At the r2SCAN+rVV10 level, the etch step (*O)3SiF + HCl(g) → (*O)2SiClF + *OH (HCl breaking the Si-O back bond) on non-crystalline SiO2 with free OH at an areal density of 1.4 nm⁻² (Si site, starting coordination 1 F (1.58 Å) + 3 O (1.62, 1.64, 1.66 Å), rupture of the 1.66 Å bond, lateral cell area 1.45 nm²) (remark: one patch of a glass that a learned potential made; one site of one small amorphous model; the surface is metastable, as it has a lower form) shows a ZPE(TS) − ZPE(adsorbed reactant) of 0.04 eV, a ZPE correction to the transition-state energy relative to the separated reactants of 0.08 eV, a ΔZPE for reactant adsorption of 0.05 eV and a change in zero-point energy from the separated reactants to the product of 0.13 eV.
At the r2SCAN+rVV10 level, the reaction Ga(C2H5)2* → GaH(C2H5)* + C2H4(g) (β-hydride elimination; the group's β H atom goes to the Ga atom that bore the alkyl) at the two atoms of one dimer (Si-Ga(C2H5)2 and Si-H) on otherwise H-covered Si(001)-2×1 (2.36 nm² cell) (remark: the saddle covers only part of the step) shows a zero-point correction to the activation barrier (from the start of the path) of -0.13 eV.